Simulation summary

Calculations on the (11-20) surface of SrGaSiH (P3m1) with r²SCAN yield a surface energy of 0.90 J/m2.
With r²SCAN, we obtain for Fe₅Ni₂Sb₁₆Zn (P2/m) a mean energy of a set of vacancies of 1.11 eV.
Calculations on the (001) surface of Pb2V2O7 (P21/c) with r²SCAN yield an adsorption energy of CO by r2SCAN of -0.11 eV, an adsorption energy of H2O by r2SCAN of -0.51 eV and an adsorption energy of CO less that of H2O by r2SCAN of 0.40 eV.
Calculations on Li₂MgS₄Sn (Pmn2₁) with r2SCAN+rVV10 yield a magnetic moment of 0.00 μB/atom.
Calculations on AsRhTi (Pnma) with LDA yield a density of 8.72 g/cm³, an energy above competing phases of -87 meV/atom and a states at Fermi level of 0.17 per eV per atom.
With HSE, we obtain for Cd₄MgTe₅ (I-4m2) a calculated band gap of 1.85 eV.
Calculations on the (102) facet of ZrCuSiAs-type AsLaOZn with r²SCAN yield an ionization potential of 3.74 eV.
Calculations on a dilute Au solute in W (Im-3m) with r²SCAN yield a heat of solution of Au on W's site of 2.18 eV, a heat of solution of Au on W's site at saturation of 2.18 eV, a change of volume by one atom of Au on W's site of 1.5 Å³ and a binding energy of Au on W's site with a vacancy of 0.89 eV.